Calculated properties

K3La(AsO4)2 (P21) by r²SCAN (remark: signs depend on the cell's orientation) => d34 2.6 pC/N, d36 0.1 pC/N
Ni9Ge2S2 (No. 119) by r²SCAN => superconducting Tc (mu* = 0.10) 0.19 K, superconducting Tc (mu* = 0.16) 0.00 K
BaGeS2 (No. 14), n-type carriers by r2SCAN with spin–orbit coupling => Seebeck coefficient at 600 K and a carrier concentration of 1e+18 cm⁻³ -655 uV/K, Seebeck coefficient at 600 K and a carrier concentration of 1e+19 cm⁻³ -457 uV/K, Seebeck coefficient at 600 K and a carrier concentration of 1e+20 cm⁻³ -266 uV/K, Seebeck coefficient at 600 K and a carrier concentration of 1e+21 cm⁻³ -110 uV/K
Ta2PdSe6 (No. 12), free holes by r2SCAN with spin–orbit coupling (remark: The undoped crystal's own electrons and holes change the coefficient by 10 μV/K or more up to 10²⁰ per cm³ at 300 K, up to 10²⁰ at 600 K and up to 10²¹ at 900 K, and the second set's often at heavier doping and lower temperature too. Those values, of which some even have their sign reversed, hang on the overlap, and on giving electrons and holes the same relaxation time. r2SCAN can close a real gap. HSE06 gives these bands no gap) => maximum power factor divided by relaxation time at room temperature 0.54 ×10¹⁰ W/(m K² s), maximum power factor divided by relaxation time at 600 K 0.41 ×10¹⁰ W/(m K² s), maximum power factor divided by relaxation time at 900 K 0.65 ×10¹⁰ W/(m K² s)
La2MgZnS5 (No. 36), n-type carriers by HSE06 with spin–orbit coupling => maximum power factor divided by relaxation time at room temperature 3.7 ×10¹⁰ W/(m K² s), maximum power factor divided by relaxation time at 600 K 10 ×10¹⁰ W/(m K² s), maximum power factor divided by relaxation time at 900 K 17 ×10¹⁰ W/(m K² s)
SrCu2GeS4 (P3221) by r²SCAN => single-crystal elastic constant C11 107 GPa, single-crystal elastic constant C12 40.4 GPa, single-crystal elastic constant C13 43.8 GPa, single-crystal elastic constant C33 114 GPa, single-crystal elastic constant C44 32.2 GPa, single-crystal elastic constant C14 -1.6 GPa
Ru4RhAl5 (P4/mmm) by r²SCAN => superconducting Tc (mu* = 0.10) 0.40 K, superconducting Tc (mu* = 0.16) 0.00 K
aluminum thiophosphate (No. 23), at T = 600 K by r2SCAN+rVV10 => lattice thermal conductivity 3.0 W m⁻¹ K⁻¹, lattice thermal conductivity without isotope scattering 3.0 W m⁻¹ K⁻¹, lattice thermal conductivity κL for 100 nm grains 2.6 W m⁻¹ K⁻¹, lattice component of thermal diffusivity 1.9 mm²/s, CV 1.61 MJ/(m³ K), heat-capacity-weighted anharmonic linewidth-to-frequency ratio in percent 6.5
Ga5As3S3 (Pmm2) by HSE06 with spin–orbit coupling => intrinsic S at 900 K -172 uV/K
La2N2S (C2/c) by r²SCAN => percent a-axis strain at 1% volumetric strain 0.32, percent change in lattice parameter b per 1% change in volume 0.36, percentage lattice strain Δc/c at 1% volume dilatation 0.36
Sr(VO)2(PO4)2 (No. 43), at T = 600 K by r2SCAN+U => lattice thermal conductivity 2.5 W m⁻¹ K⁻¹, lattice thermal conductivity without isotope scattering 2.5 W m⁻¹ K⁻¹, lattice thermal conductivity κL for 100 nm grains 2.2 W m⁻¹ K⁻¹, lattice component of thermal diffusivity 0.80 mm²/s, CV 3.14 MJ/(m³ K), heat-capacity-weighted anharmonic linewidth-to-frequency ratio in percent 3.2
magnesium hafnate (No. 161), n-type carriers by HSE06 with spin–orbit coupling => Seebeck coefficient at room temperature and a carrier concentration of 1e+18 cm⁻³ -535 uV/K, Seebeck coefficient at room temperature and a carrier concentration of 1e+19 cm⁻³ -350 uV/K, Seebeck coefficient at room temperature and a carrier concentration of 1e+20 cm⁻³ -232 uV/K, Seebeck coefficient at room temperature and a carrier concentration of 1e+21 cm⁻³ -153 uV/K